Simulation summary

Crystal & System & Functional & Remark & ²⁹Si Fermi contact term [MHz] & ²⁹Si anisotropic hyperfine parameter b (with A∥ = a + 2b) [MHz] \\
\hline
diamond cubic silicon & In_Si-Siᵢ complex, charge 0, spin 1/2, about Cs symmetry, nucleus: Si with 6 Si at 2.46 to 2.80 Å and 1 In at 2.52 Å, part of the defect and with the most spin & HSE06 & probably depends on the cell's size; the isotropic part lacks core polarization & -28.5 & -19.8 \\